{"compound": "(100)-oriented tetragonal Sc1 Tb1 Te1 surface", "space_group": "P4/nmm, tetragonal", "method": "r²SCAN+rVV10", "surface energy [J/m2]": 1.1}
{"compound": "gurimite (Ba3V2O8)", "system": "(01-15) slab", "method": "r²SCAN", "surface energy [J/m2]": 0.6}
{"compound": "(160)-oriented orthorhombic B1 Ho2 Pt8 surface", "space_group": "Amm2, orthorhombic", "method": "r²SCAN", "remark": "perhaps lowered by a distortion", "surface energy [J/m2]": 1.6}
{"compound": "(33-1)-oriented monoclinic Ag1 Al1 Cd1 Te3 surface", "space_group": "Cc, monoclinic", "method": "r²SCAN", "surface energy [J/m2]": 0.3}
{"compound": "(100)-oriented orthorhombic Bi1 C1 Y3 surface", "space_group": "Cmmm, orthorhombic", "method": "r²SCAN+rVV10", "surface energy [J/m2]": 1.0}
{"compound": "(21-31)-oriented rhombohedral O12 Po1 Y6 surface", "space_group": "R-3, rhombohedral", "method": "r²SCAN+rVV10", "surface energy [J/m2]": 1.4}
{"compound": "(131)-oriented orthorhombic Co1 Pd5 surface", "space_group": "Cmmm, orthorhombic", "method": "r²SCAN", "surface energy [J/m2]": 1.6}
{"compound": "(10-14)-oriented rhombohedral Ba2BiSbO6 surface", "method": "r²SCAN", "surface energy [J/m2]": 0.7}
{"compound": "(131)-oriented orthorhombic Ge6 Ti1 W2 surface", "space_group": "C222, orthorhombic", "method": "r²SCAN", "surface energy [J/m2]": 1.2}
{"compound": "(201)-oriented orthorhombic S4 Sc2 Y1 surface", "space_group": "Cmmm, orthorhombic", "method": "r²SCAN", "surface energy [J/m2]": 0.5}
{"compound": "Li2MgH4", "space_group": "Pbam", "system": "(010) surface", "method": "r²SCAN+rVV10", "surface energy [J/m2]": 0.4}
{"compound": "(10-13)-oriented trigonal Mg1 Se1 Te1 Zn1 surface", "space_group": "P3m1, trigonal", "method": "r²SCAN", "remark": "perhaps lowered by a distortion", "surface energy [J/m2]": 0.5}
{"compound": "Tl3BSe2S", "space_group": "P21/m", "system": "(100) surface", "method": "r²SCAN+rVV10", "surface energy [J/m2]": 0.3}
{"compound": "Bi2WO6", "space_group": "C2/m", "system": "(20-1) surface", "method": "r²SCAN", "surface energy [J/m2]": 0.5}
{"compound": "(100)-oriented monoclinic N3 P1 Sn1 surface", "space_group": "P21, monoclinic", "method": "r²SCAN", "surface energy [J/m2]": 1.1}
{"compound": "(110)-oriented cubic Cd1 Ir1 Y4 surface", "space_group": "F-43m, cubic", "method": "r²SCAN", "surface energy [J/m2]": 1.2}